{"compound": "ZnMgLi2N2", "space_group": "#160", "system": "under +1.5% shear between [11-20] and [1-100]", "method": "r2SCAN+D4", "strain energy [meV/atom]": 0.643, "shear component of the stress tensor [GPa]": 1.405}
{"compound": "β-silicon nitride", "system": "-1% axial strain in the [0001] direction", "method": "r2SCAN", "strain energy [meV/atom]": 1.760, "tension-positive uniaxial stress [GPa]": -5.447}
{"compound": "ordered AlSb0.5As0.5", "space_group": "#123", "system": "-1.2% axial strain in the [110] direction", "method": "PET-OMat-S (machine-learned potential)", "strain energy [meV/atom]": 1.273, "tension-positive uniaxial stress [GPa]": -1.637}
{"compound": "ferroelectric lithium niobate", "space_group": "#161", "system": "under biaxial strain of +1% in the (0001) plane", "method": "BLYP", "strain energy [meV/atom]": 1.351, "mean in-plane stress (negative in compression) [GPa]": 1.848}
{"compound": "Ag2MgSiTe4", "space_group": "#121", "system": "(100) plane strained biaxially by -3%, remaining dimensions unchanged", "method": "PBEsol", "strain energy [meV/atom]": 17.85, "mean in-plane stress (negative in compression) [GPa]": -3.335}
{"compound": "CuHg2BS4", "space_group": "I-4", "system": "+1.5% uniaxial strain along [100]", "method": "PET-OMat-S (machine-learned potential)", "strain energy [meV/atom]": 0.710, "tension-positive uniaxial stress [GPa]": 0.775}
{"compound": "Au2InAlS2Se2", "space_group": "C2", "system": "-3% biaxial strain in the (010) plane, other dimensions held", "method": "PBEsol", "strain energy [meV/atom]": 14.46, "mean in-plane stress (negative in compression) [GPa]": -3.435}
{"compound": "ordered Si0.5Ge0.5O2", "space_group": "#1", "system": "(100) plane strained biaxially by +1%, remaining dimensions unchanged", "method": "PBEsol", "strain energy [meV/atom]": 0.630, "mean in-plane stress (negative in compression) [GPa]": 0.762}